Sn3Si5GeC3 (Cm) by HSE06 (remark: doubtful: the gap is so narrow that the bands may be inverted) → hole effective mass mh* harmonically averaged over directions 0.196 m_0
In2LaNaI6 (R3) by r²SCAN → hole effective mass mh* harmonically averaged over directions 1.343 m_0
PbMg2O4 (Fd-3m) by LDA → hole effective mass mh* harmonically averaged over directions 1.552 m_0
In2CaCl4 (C2/m) by rVV10 → hole effective mass mh* harmonically averaged over directions 1.139 m_0, Voigt–Reuss–Hill shear modulus 8.53 GPa, E_VRH 20.75 GPa, Poisson's ratio (Hill) 0.216
Al2GaAsSb2 (P3m1) by mTASK → hole effective mass mh* harmonically averaged over directions 0.225 m_0
MgZn5S6 (C2/m) by r²SCAN (remark: doubtful) → hole effective mass mh* harmonically averaged over directions 0.538 m_0
Li2CdSiS2Te2 (Fmm2) by r²SCAN (remark: doubtful) → hole effective mass mh* harmonically averaged over directions 0.644 m_0
Ca2MgTe2S (Immm) by optB88-vdW → hole effective mass mh* harmonically averaged over directions 0.659 m_0
Zn3MgS2Te2 (R3m) by PBEsol → hole effective mass mh* harmonically averaged over directions 0.302 m_0
Al2Ga3InN6 (P3m1) by OFR2 → hole effective mass mh* harmonically averaged over directions 0.627 m_0
KICl (Cm) by AM05 (remark: doubtful) → hole effective mass mh* harmonically averaged over directions 1.394 m_0
BiLi2Cs (Pmmn) by HLE17 (remark: doubtful) → hole effective mass mh* harmonically averaged over directions 0.491 m_0
LiLa2AuO2Te2 (P-4m2) by WC → hole effective mass mh* harmonically averaged over directions 0.369 m_0
InBiSe3 (P21/m) by r²SCAN → hole effective mass mh* harmonically averaged over directions 0.542 m_0, highest Γ-point phonon frequency of the simulation cell 198.6 cm^-1
ZrZnCu2Se4 (I-42m) by r²SCAN (remark: doubtful) → hole effective mass mh* harmonically averaged over directions 1.907 m_0
CdPb2O2I2 (C2/m) by optPBE-vdW → hole effective mass mh* harmonically averaged over directions 1.246 m_0